Within LAK on r2SCAN geometries, diamond (Fd-3m) with Tl on 1.56% of the C sites (2.8×10²¹ cm⁻³) (periodic array of neutral dopants, at the undoped r2SCAN lattice, no spin-orbit coupling) (remark: not checked against measurements; the valence band edge is ill-defined) is found to have a calculated mean energy of the majority-spin Tl p level in the gap (above the valence band edge) of 0.70 eV, a calculated bottom of the majority-spin Tl p level in the gap (above the valence band edge) of 0.35 eV, a calculated top of the majority-spin Tl p level in the gap (above the valence band edge) of 1.07 eV, a filling of the majority-spin Tl p level in the gap of 100 % and a share on Tl of the majority-spin Tl p level in the gap of 27 %.